{"formula": "Y2ZnTl", "sg": "Fm-3m", "xc": "linear response in LDA", "max. Stoner factor": 0.53}
{"formula": "MoPt2", "sg": "Immm", "xc": "linear response in LDA", "max. Stoner factor": 0.50}